First-principles data

When Hf$_2$Ti$_2$In$_2$AlGa (Pmm2) ((2,2) superlattice) is calculated with LDA, the DOS within ~0.4 eV of E$_F$ is 0.756 states/eV per atom. We ran PET-MAD-S 1.6 (machine-learned potential) on HfBiSb (Pma2) ((2,2) superlattice) and found that its volume per atom is 25.7 Å³ per atom. We ran r²SCAN+D4 on AlSb (P4$_2$/mnm) and found that its ΔH$_f$ is -0.15 eV per atom. As measured, AlSb (F-43m) has a formation enthalpy of -50.4 kJ/mol (298 K). We ran r2SCAN on Y$_3$Sc$_3$Zn$_2$N$_2$ (R$\bar{3}$m) ((2,2) superlattice) and found that its calculated band gap E$_g$ is 0.00 eV. We ran r2SCAN on LaPtAuZn$_2$ (P4/nmm) and found that its volume per atom is 20.0 Å³ per atom. We ran LDA on a 2D form of ordered GaTe$_{0.5}$Se$_{0.5}$ (two monolayers stacked with a 180° twist, selenium over hollow sites) (remark: doubtful) and found that its ionization potential is 5.02 eV. We ran r2SCAN on TiAg (Pmma) and found that its DOS within ~0.4 eV of E$_F$ is 0.752 states/eV per atom, its spin polarisation in the vicinity of the Fermi level is 10.33 % and its largest single-site spin moment (m$_{max}$) is 1.137 Bohr magnetons. When rocksalt ZnO (Fm$\bar{3}$m) is calculated with PBEsol, the Hill-averaged shear modulus G$_H$ is 69.94 GPa, the Young's modulus (Voigt–Reuss–Hill average) is 186.8 GPa, the elastic modulus C$_{11}$ is 259.1 GPa, the elastic modulus C$_{12}$ is 153.7 GPa, the elastic modulus C$_{44}$ is 84.52 GPa and the Poisson's ratio (Hill) is 0.335. When ZnO (P63mc) is measured, the Young's modulus is 120 GPa (303 K). When ZnO (hexagonal, P63mc) is measured, the shear modulus is 45 GPa (polycrystal, 293 K). When ZnO (wurtzite, P63mc) is measured, the Poisson's ratio is 0.35 (single crystal, average computed from measured stiffnesses). When ZrNbC (P$\bar{3}$m1) ((4,4) superlattice) is calculated with PET-OMat-S (machine-learned potential), the ΔH$_f$ is -0.55 eV per atom. We ran PBEsol on VPdAu (Pmmn) ((2,2) superlattice) and found that its DOS within ~0.4 eV of E$_F$ is 0.838 states/eV per atom. When TiSnS4 (I-4) (1 + 1 superlattice) is calculated with GLLB-SC, the hole conductivity effective mass (directional harmonic mean) is 1.014 mₑ. We ran HSE06 on Ti6SnPb (F4132) (2 + 2 superlattice) and found that its volume per atom is 18.0 Å³ per atom. We ran HSE06+BSE on RbTlF2 (Pmmn) (2 + 2 superlattice) and found that its electron–hole binding energy of the lowest direct excitonic state is 1.063 eV, its first bright exciton energy E$_X$ is 3.488 eV and its refractive index n at 589 nm with electron-hole interaction is 1.949. When ordered AlSb$_{0.5}$As$_{0.5}$ (P$\bar{4}$2$_1$m) ((2,2) superlattice) is calculated with sX-LDA, the calculated band gap E$_g$ is 1.25 eV. When Nb$_5$RuSiGe (Pmm2) ((1,1) superlattice) is calculated with r²SCAN+D3(BJ)-ATM, the DOS within ~0.4 eV of E$_F$ is 0.488 states/eV per atom. When Cr$_4$CoRh (Pmma) ((2,2) superlattice) is calculated with PET-OMat-S (machine-learned potential), the ΔH$_f$ is 0.13 eV per atom. We ran MS-PBEl on TaCo (Pm$\bar{3}$m) (remark: not the ground state) and found that its volume per atom is 14.4 Å³ per atom. When BaMgO$_4$ (C2) is calculated with PBEsol, the calculated band gap E$_g$ is 2.48 eV. When BaCaSi4 (P6/mmm) (1 + 1 superlattice) is calculated with vdW-DF, the DOS within ~0.4 eV of E$_F$ is 0.535 states/eV per atom. We ran r2SCAN on Hf$_4$ZnSn (P4/nmm) ((2,2) superlattice) and found that its mass per unit volume is 11.91 g/cm³, its average nearest-neighbor distance ⟨d$_{NN}$⟩ is 3.002 Å, its a-axis lattice constant is 3.186 Å, its c is 24.67 Å, its average nearest-neighbor distance around Sn (CN = 14) is 3.361 Å and its average nearest-neighbor distance around Zn (CN = 14) is 3.112 Å. When B2 RhAl (Pm-3m) is calculated with r²SCAN+rVV10, the calculated band gap E$_g$ is 0.00 eV. When AmOBr (P4/nmm) is calculated with TM, the largest single-site spin moment (m$_{max}$) is 5.977 Bohr magnetons. When Pt6AgAu (P4/mmm) (3 + 3 superlattice) is calculated with MACE-MPA-0 (machine-learned potential), the volume per atom is 16.0 Å³ per atom. When LaZrP2 (R-3m) is calculated with r2SCAN, the volume per atom is 22.4 Å³ per atom.